Calculated properties

| compound | symmetry | system | method | remark | result |
|---|---|---|---|---|---|
| rhombohedral ordered In0.8Al0.2P | R3m | +1.2% (10-10) biaxial strain | PET-OMat-S (machine-learned potential) | - | strain energy 2.835 meV atom⁻¹; ⟨σ∥⟩ (tension positive) 1.461 GPa |
| rhombohedral GaB4N5 | R3m | - | GFN1-xTB (tight binding) | - | calculated band gap 0.76 eV |
| hexagonal NiBNP | P-6m2 | in the FeBNP lattice | DFT-LDA | doubtful: it relaxed to a cell whose proportions differ from the given one's by over 8% | spin polarization ratio near the Fermi energy 10.24 % |
| orthorhombic BiSeCl | Pnma | under 1.5 GPa pressure | GGA-PBE | - | cell parameter a 13.09 Å; b lattice parameter 4.091 Å; unit cell dimension c 6.915 Å; D_calc 5.803 g/cm3; mean distance to the closest neighbouring atom 2.862 Å; minimum first-shell coordination distance d_min of Bi 2.836 Å |